Simulation summary

diamond cubic Si (Fd-3m), Pt on Si's site next to interstitial F, charge +1, Cs but nearly C3v symmetry, local vibrational mode: the only one found about its light atoms, mainly a stretch of Si-F by RPBE at r²SCAN's lattice (remark: further local modes may be missing) -> ω_harm (64-site cell, 1 k-point) 766 cm⁻¹
α-quartz SiO₂, defect pair of a Ga-on-Si substitution and a H interstitial, charge 0, C1 symmetry, local vibrational mode: the only one, mainly a stretch of O-H by r2SCAN meta-GGA -> harm. freq. 3524 cm⁻¹, harmonic frequency with the defect's H replaced by D 2566 cm⁻¹, harmonic frequency ω with an O atom 0.98 Å away from the defect's H labeled as ¹⁸O instead of ¹⁶O 3513 cm⁻¹